Calculated properties

* 2H-SnS2 (P-3m1), +2.4% uniaxial strain along [11-20], other dimensions held: TASK theoretical E$_{gap}$ 2.0 eV; vs observed: unstrained SnS2 (hexagonal, P-3m1): band gap 2.3 eV
* trigonal cobalt zinc germanide (Co$_{2}$Zn$_{2}$Ge) (#164): HSE06 hybrid DFT atomic volume 13 Å3/atom
* trigonal rubidium sodium platinum carbide (RbNaPtC$_{2}$) (#156): TM electron effective mass 0.22 m₀
* orthorhombic Hf-Ni-Pt-Pd compound HfNiPtPd (#47): DFT (PBEsol) lowest optical phonon frequency at Γ (imaginary shown as negative) 110.2 cm^-1, electron-phonon coupling constant λ 0.050, electron mean free path (EMFP) at 300 K 66.07 nm
* orthorhombic In$_{5}$NP$_{3}$As (#44): PET-OMAD-S (machine-learned potential) lowest optical phonon frequency at Γ (imaginary shown as negative) 45.57 cm^-1, direction-averaged lattice contribution to the thermal conductivity at 300 K 15.03 W/m·K, average lattice thermal conductivity of the isotopically pure crystal at 300 K 15.06 W/m·K
* Ge2Sc2S2Te3 (R3m): HSE06 hybrid DFT theoretical minimum direct energy gap 1.600 eV
* tetragonal indium gallium aluminum antimonide (In$_{2}$Ga$_{2}$AlSb$_{5}$) (#119): HSE06 hybrid DFT E$_{f}$ -0.2 eV/atom
* rhombohedral Ba-Pd-In-Ga compound BaPdInGa (#160): SCAN+rVV10 mean density of states in a window of roughly ±0.2 eV centred on E$_{F}$ 0.701 states/eV per atom, Fermi-surface average of v$_{F}$ 4.191 10⁵ m/s
* tetragonal AgIn$_{2}$PSe$_{2}$ (#119): WC lowest optical phonon frequency at Γ (imaginary shown as negative) 30.01 cm^-1
* hexagonal hafnium palladium germanide (HfPdGe) (#186): DFT (PBEsol) E$_{f}$ -0.8 eV/atom
* trigonal K$_{6}$OPo$_{2}$ (#164): DFT (PBEsol) (remark: without LO-TO splitting) ω$_{max}$(Γ) 279 cm^-1
* cubic Ti-Nb-V-W compound TiNbVW (#216), at 4.5 GPa: DFT-LDA mean density of states in a window of roughly ±0.2 eV centred on E$_{F}$ 1.517 states/eV per atom, Fermi-surface average of v$_{F}$ 4.151 10⁵ m/s